Computed values

| Formula | Space group | System | Functional | Remark | Result |
|---|---|---|---|---|---|
| HF adsorbed at 4.1 nm⁻² on fluorinated bixbyite Y$_2$O$_3$(111) bearing 3.1 bridge-bonded F per nm² | - | periodic surface cell, 1.94 nm² in area | r2SCAN+rVV10 | a rebuilt layer, which a real surface needn't reach; from a provisional projection | mean H-O ICOHP (added H bonded to 1 O) -9.38 eV; mean H-O bond order ICOBI (added H bonded to 1 O) 0.81 |
| α-quartz SiO$_2$ | P3$_2$21 | substitutional C on the O site paired with Li in an interstitial position (C$_\text{O}$–Li$_\text{i}$), μ$_{tot}$(q = +2) = 1 μB, μ$_{tot}$(q = +1) = 2 μB, q = +2 in a metastable atomic configuration | DFT (r2SCAN) | one charge is never the lowest (negative U); it has rearranged away from the named sites; the pair isn't bound at some charges | mass-weighted displacement ΔQ between the charge states (+2/+1) 5.83 amu^½ Å; largest displacement of an atom between the charge states (+2/+1) 1.74 Å |
| amorphous In-Ga-Zn-O (In:Ga:Zn = 2:1:3) | - | O atom (neighbours Zn at 2.00 Å (which has 4 O), In at 2.12 Å (5 O), In at 2.20 Å (4 O), Zn at 2.27 Å (5 O); 2.88 Å from the defect) at an O vacancy (charge 0; the missing O was bonded to 3 In and 1 Zn; nearest metals Zn at 1.9 Å, In at 1.9 Å, In at 2.1 Å, In at 2.3 Å and Ga at 3.3 Å) | LAK with a full core hole on r2SCAN geometries | such values missed their lab check; a learned potential made the glass | shift of the onset of the O K-edge absorption (relative to the same atom without the defect) -0.84 eV; shift of the centroid of the O K-edge absorption (relative to the same atom without the defect) 0.06 eV |
| gaseous AsMe2(OSiMe3) | - | name: dimethyl(trimethylsiloxy)arsine | binary-encounter-Bethe (BEB) theory on G0W0 levels//ωB97X-D3(BJ) | not checked against measurements | electron energy at the peak of the ionization cross section 70 eV |